According to DFT-HSE06, an O vacancy with added 2 F near the interface of amorphous SiO2 on amorphous InGaZnO4 (model 2) (1.3 Å into the amorphous InGaZnO4 from interface 2) (remark: one site in one model; a lower structure may be missing; not checked against measurements) has a BE (positive if bound) vs. 2 separate interstitial F 7.0 Å into a-InGaZnO4, EF set at the a-InGaZnO4 VBM of 2.50 eV.